SnTeI6 [#12] | r2SCAN+rVV10 | colour CIELAB (L*): 71 | colour CIELAB (a*): -1 | colour CIELAB (b*): -4 | colour CIELAB (C*): 4
GaSc4TeSe2 [#10] | r²SCAN | colour CIELAB (L*): 67 | colour CIELAB (a*): 3 | colour CIELAB (b*): 6 | colour CIELAB (C*): 7
MgTb2 [#139] | r²SCAN | colour CIELAB (L*): 80 | colour CIELAB (a*): -1 | colour CIELAB (b*): -4 | colour CIELAB (C*): 4
Ga2PtLi [#225] | r²SCAN | colour CIELAB (L*): 75 | colour CIELAB (a*): 9 | colour CIELAB (b*): 6 | colour CIELAB (C*): 11
NbTiAs [#59] | r²SCAN | colour CIELAB (L*): 79 | colour CIELAB (a*): 1 | colour CIELAB (b*): 2 | colour CIELAB (C*): 2
Ga5Mn2Zr [#139] | r²SCAN | colour CIELAB (L*): 80 | colour CIELAB (a*): 0.00 | colour CIELAB (b*): 2 | colour CIELAB (C*): 2
CuRhSi [#129] | r²SCAN | colour CIELAB (L*): 79 | colour CIELAB (a*): 0.00 | colour CIELAB (b*): -2 | colour CIELAB (C*): 2
LaRu3Ga2 [P6/mmm] | r²SCAN | colour CIELAB (L*): 79 | colour CIELAB (a*): 2 | colour CIELAB (b*): 4 | colour CIELAB (C*): 5
VPN3 [#38] | r²SCAN | colour CIELAB (L*): 60 | colour CIELAB (a*): 0.00 | colour CIELAB (b*): 1 | colour CIELAB (C*): 1
AgCuBa [#187] | r²SCAN | colour CIELAB (L*): 78 | colour CIELAB (a*): 2 | colour CIELAB (b*): 8 | colour CIELAB (C*): 8
CoFe3Sc2 [#166] | r²SCAN | colour CIELAB (L*): 80 | colour CIELAB (a*): 2 | colour CIELAB (b*): 6 | colour CIELAB (C*): 6
Mg5Sn4Bi [P4/mmm] | r²SCAN | colour CIELAB (L*): 86 | colour CIELAB (a*): 2 | colour CIELAB (b*): 1 | colour CIELAB (C*): 2
HfZr3Sn2N2 [P3m1] | r²SCAN | colour CIELAB (L*): 78 | colour CIELAB (a*): -1 | colour CIELAB (b*): -3 | colour CIELAB (C*): 3
Al6Cu6Li [#71] | r²SCAN | colour CIELAB (L*): 82 | colour CIELAB (a*): 6 | colour CIELAB (b*): -2 | colour CIELAB (C*): 6
AlNi3Ca2Ge4 [#115] | r²SCAN | colour CIELAB (L*): 71 | colour CIELAB (a*): 8 | colour CIELAB (b*): 8 | colour CIELAB (C*): 11
GaNi9Mn2 [#123] | r²SCAN | colour CIELAB (L*): 83 | colour CIELAB (a*): -1 | colour CIELAB (b*): 2 | colour CIELAB (C*): 3
Ti3PdAl4 [P4/mmm] | r²SCAN | colour CIELAB (L*): 77 | colour CIELAB (a*): 1 | colour CIELAB (b*): 4 | colour CIELAB (C*): 5
In3Mg2Ba [#194] | r²SCAN | colour CIELAB (L*): 86 | colour CIELAB (a*): 0.00 | colour CIELAB (b*): 3 | colour CIELAB (C*): 3
ZrPTe [#71] | r²SCAN | colour CIELAB (L*): 69 | colour CIELAB (a*): 2 | colour CIELAB (b*): -1 | colour CIELAB (C*): 3
Mo2B3 [#63] | r²SCAN | colour CIELAB (L*): 84 | colour CIELAB (a*): 0.00 | colour CIELAB (b*): 7 | colour CIELAB (C*): 7
AlAu5Sr2 [#107] | r²SCAN | colour CIELAB (L*): 85 | colour CIELAB (a*): -3 | colour CIELAB (b*): -2 | colour CIELAB (C*): 4
IrNb5 [#65] | r²SCAN | colour CIELAB (L*): 84 | colour CIELAB (a*): -1 | colour CIELAB (b*): 2 | colour CIELAB (C*): 2
Zr4Al [I4/m] | r²SCAN | colour CIELAB (L*): 81 | colour CIELAB (a*): -1 | colour CIELAB (b*): 1 | colour CIELAB (C*): 1
Cu7Mn [#225] | r²SCAN | colour CIELAB (L*): 84 | colour CIELAB (a*): -2 | colour CIELAB (b*): 4 | colour CIELAB (C*): 4
LaIr2Ge2 [P4/nmm] | r²SCAN | colour CIELAB (L*): 75 | colour CIELAB (a*): 1 | colour CIELAB (b*): 6 | colour CIELAB (C*): 7
Hf4C3As [P63/mmc] | r²SCAN | colour CIELAB (L*): 69 | colour CIELAB (a*): 2 | colour CIELAB (b*): -1 | colour CIELAB (C*): 2
NaZn13-type Cu13Ba | r²SCAN | colour CIELAB (L*): 83 | colour CIELAB (a*): 2 | colour CIELAB (b*): 6 | colour CIELAB (C*): 6
Sn4PdRh3 [#6] | r²SCAN | colour CIELAB (L*): 78 | colour CIELAB (a*): 0.00 | colour CIELAB (b*): 6 | colour CIELAB (C*): 6
CrMoTa6 [#139] | r²SCAN | colour CIELAB (L*): 76 | colour CIELAB (a*): 2 | colour CIELAB (b*): -1 | colour CIELAB (C*): 2
Ta4WMn5 [P4/mmm] | r²SCAN | colour CIELAB (L*): 82 | colour CIELAB (a*): 0.00 | colour CIELAB (b*): 1 | colour CIELAB (C*): 1
Ga4ZnIr3Ca2 [#115] | r²SCAN | colour CIELAB (L*): 82 | colour CIELAB (a*): 2 | colour CIELAB (b*): 5 | colour CIELAB (C*): 6
Y2AuIn [Amm2] | r²SCAN | colour CIELAB (L*): 78 | colour CIELAB (a*): -2 | colour CIELAB (b*): 16 | colour CIELAB (C*): 16